Within a dielectric-dependent hybrid + SOC, the interface of potassium niobate with lead titanate grown on SrTiO3(001) is found to have an Ev(KNbO3) - Ev(PbTiO3) of -1.11 eV, a calculated band gap Eg of KNbO3 of 2.98 eV and a calculated band gap Eg of PbTiO3 of 2.41 eV.